La$_2$ZnO$_2$ (I4/mmm) by SevenNet-l3i5 (machine-learned potential) => Voigt–Reuss–Hill shear modulus 9.82 GPa, Hill Young's modulus E$_H$ 27.28 GPa, elastic constant C$_{11}$ 68.64 GPa, elastic constant C$_{12}$ 51.06 GPa, elastic constant C$_{13}$ 30.18 GPa, elastic constant C$_{33}$ 39.15 GPa